We ran HSE06+D3(BJ) on As substituting for Te in WSTe (P-6m2) (1 in 8) and found that its calculated ε(lowest unoccupied) − ε(highest occupied) is 0.000 eV.
We ran GGA-PBEsol on a neutral antimony vacancy in ScAg2Sb (P4/mmm, No. 123) (32-atom cell) and found that its N(E) within ~0.4 eV of EF is 0.459 states/eV per atom.
We ran optB88-vdW on a (100)-oriented slab of Au3SbBi2 (about 14 Å thick ({11-20} on the underlying hexagonal axes)) and found that its calculated VBM–CBM gap is 0.0 eV.
When ScAl3Ge2Se2 (I4/mmm, No. 139) is calculated with r²SCAN, the mass density is 4.521 g cm⁻³, the average nearest-neighbor distance is 2.646 Å, the length of lattice vector a is 5.442 Å, the c-axis lattice parameter is 10.64 Å, the avg. distance from Sc to its 6 NNs is 2.720 Å and the avg. distance from Al to its 6 NNs is 2.695 Å.
We ran r²SCAN on the (110) surface of ZrIrCoZn (F-43m) (6.5 Å film) and found that its γ_surf is 2.1 J/m^2.
When the (010) surface of CsNa2H3 (Immm) (9.5 Å film) is calculated with GGA-PBEsol, the IP is 3.9 eV.
We ran GGA-PBEsol on a (100)-oriented slab of ZrRu2Si2 (about 8 Å thick (on the ordered crystal's own axes), with Pd for the outermost Ru) and found that its magnetic moment is 0.0 μ_B/atom.
When antimony substituting for tellurium (next to 1 Hg and 3 Zn) in ordered Hg0.5Zn0.5S0.5Te0.5 (P2, No. 3) (1 in 6) is calculated with MACE-MPA-0+D3(BJ) (machine-learned potential), the substitutional energy is 1.0 eV.